Computed values

| formula | space group | system | theory | result |
|---|---|---|---|---|
| IrLa6S5 | C2/m | - | r²SCAN+rVV10 | electron occupation of the 5d subshell per lanthanum atom 2.0; electron occupation of the 4f subshell per lanthanum atom 0.2; DOS-weighted average of E − E_F over occupied La 4f states -2.58 eV; electron occupation of the 5d subshell per iridium atom 8.0; DOS-weighted average of E − E_F over occupied Ir 5d states -2.61 eV; electron occupation of the 3p subshell per sulfur atom 4.5 |
| MgY4S5 | I4/m | - | DFT-r2SCAN | small-sphere absorption in water over the 400–700 nm range 54 μm²/μm³; small-sphere absorption in water over the 700–1350 nm range 6.5 μm²/μm³ |
| AgGa5Te8 | C2 | - | r²SCAN+rVV10 | electron effective mass 0.17 m₀ |
| VNbSe4 | P2/m | - | r²SCAN+rVV10 | Nb-4d N(E_F) per eV per Nb atom 0.33; V-3d N(E_F) per eV per V atom 0.64; Se-4p N(E_F) per eV per Se atom 0.13 |
| LaVP2O8 | C2/m | - | r²SCAN+U | V NQCC (absolute value) 10.6 MHz; highest-frequency V NQR line 2.22 MHz; zz component of the P electric-field-gradient tensor in its principal axis system -1.83 ×10²¹ V/m²; P quadrupolar asymmetry parameter η_Q 0.33 |
| insoluble anhydrite (anhydrous calcium sulfate) | - | - | GW (G0W0@r²SCAN) | theoretical E_g 9.71 eV |
| GaTi2Si | P21/m | - | DFT-r2SCAN | formation energy -0.65 eV per atom |
| PS2 | P21 | - | r²SCAN+rVV10 | K_0 15 GPa |
| In2RuLa | Cmcm | Ru-99 Moessbauer spectrometry | DFT-r2SCAN | δ(Ru) relative to metallic Ru -0.51 mm/s; nuclear quadrupole coupling constant of ruthenium 1.17 mm/s; zz component of the Ru electric-field-gradient tensor in its principal axis system 15.1 ×10²¹ V/m²; Ru quadrupolar asymmetry parameter η_Q 0.19 |
| Au2CuTa | P4/mmm | - | DFT-r2SCAN | K_0 183 GPa |
| Sr2Ba | R-3m | - | DFT-r2SCAN | interband ε_2 at 0.5 eV 42; interband ε_2 at 0.75 eV 27; interband ε_2 at 1 eV 18; interband ε_2 at 1.25 eV 15; interband ε_2 at 1.5 eV 15; interband ε_2 at 2 eV 8.7 |
| UCu2Sr2S5 | C2/m | - | DFT-r2SCAN | magnitude of the U spin magnetic moment with spin-orbit coupling 1.80 μ_B; total spin moment (SOC included) 1.90 μB per formula unit |
| PtCoP | F-43m | - | DFT-HSE06 | theoretical E_g 0.00 eV |
| Sn6Ru4Ba | I-42m | Sn-119 Moessbauer spectrometry | DFT-r2SCAN | average isomer shift relative to CaSnO3 or SnO2 1.98 mm/s |
| Rh3NiTi4 | P4/mmm | - | DFT-r2SCAN | zz component of the Ni electric-field-gradient tensor in its principal axis system 2.13 ×10²¹ V/m²; Ni quadrupolar asymmetry parameter η_Q 0.00; Ni NQCC (absolute value) 8.35 MHz; highest-frequency Ni NQR line 4.17 MHz |
| V2WZn | P4/mmm | - | DFT-r2SCAN | formation energy -0.03 eV per atom |